TiAlV2C4 (C2/m), (010) surface, 7.4 Å film by PBEsol -> N(E) within ~0.2 eV of EF 0.416 states/eV per atom